DFT results

gaseous MnCp(CO)(SMe2), name: carbonyl(cyclopentadienyl)(dimethyl sulfide)manganese
functional: ωB97X-D3(BJ)
Hirshfeld spin population on the carbonyl ligand: -0.13
Hirshfeld spin population on the dimethyl sulfide ligand: 0.04